Simulation summary

cesium zinc phosphate (CsZnPO4) (Pna21), (210) facet | r2SCAN+rVV10 (remark: perhaps lowered by a distortion) | surface formation energy 0.6 J/m^2
Zr5Si3B (P63/mcm) | r2SCAN | volume per atom 18 A^3/atom
barium disulfide (BaS2) (C2/c) | an optimally tuned hybrid (PBE-based, with a spin-orbit correction) | theoretical difference between the minimum direct gap and the fundamental gap with the optimally tuned hybrid functional 0.02 eV
HfTi4N4 (I4/m) | PBEsol | net magnetic moment μ 0.0 μB per atom
Ca2TiO4 (I4/mmm) | r2SCAN+rVV10 | theoretical VBM–CBM gap 2.4 eV
BaNiAl4 (Cmcm) | r2SCAN | mass per unit volume 4.17 g/cm³ | energy above the convex hull of competing phases 177 meV per atom | E_coh per atom 3.77 eV per atom | density of states at the Fermi level 0.35 per eV per atom
Ga7AlO12 (P-1), start: HSE06 | GW (G₀W₀@HSE06) | theoretical VBM–CBM gap 5.7 eV
FeSb2O6 (P42/mnm), face: (0 0 1) | a learned potential, on slabs that it relaxed and DFT didn't | mean surface energy γ of the equilibrium morphology (slabs relaxed by ML force field, not by DFT) 1.25 J/m^2 | relative area of the predominant {hkl} family on the equilibrium crystal shape (ECS), from MLIP-optimized slabs without DFT reoptimization 39 % | flatness of the equilibrium crystal shape from slabs relaxed with a machine-learning potential rather than DFT 1 | elongation of the Wulff construction from slabs optimized with a machine learning interatomic potential but not with DFT 1.13 | Wulff shape sphericity (MLIP-relaxed slabs, no DFT relaxation) 0.94 | {001} contribution to the surface area of the equilibrium crystal shape (ECS), from slabs optimized with an ML potential rather than DFT 12.1 %
VCo2B4(112) slab (Immm), without spin polarization | r2SCAN | vacuum work function 5.0 eV
Mn2RhSn3 (Cmmm) | r2SCAN | net magnetic moment μ 0.0 μB per atom
La2ScSi2(201) slab (P4/mbm) | r2SCAN+rVV10 | vacuum work function 3.4 eV
LaSc2Se4 (Cmcm), (023) surface | r2SCAN | vacuum work function 4.0 eV
Sm2Ta2O7Cl2 (C2/m), start: r²SCAN | G₀W₀@r2SCAN (remark: 4f levels left out) | lowest direct r2SCAN+G0W0 bandgap 5.40 eV | difference between the direct and fundamental band gaps (G0W0 from r2SCAN) 0.25 eV
SrPbGeO4 (P212121) | r2SCAN+rVV10 | volume per atom 15 A^3/atom
Hg2BeTe3 (Cmc21), (100) surface | HSE06, as a correction to r2SCAN+rVV10 | E_vac − E_VBM (HSE06) 5.27 eV | HSE06 electron affinity of the most stable surface 4.06 eV
Sc5Ge2Te2 (Cmce) | r2SCAN | mass per unit volume 5.25 g/cm³ | energy above the convex hull of competing phases 30 meV per atom | E_coh per atom 4.70 eV per atom | density of states at the Fermi level 0.68 per eV per atom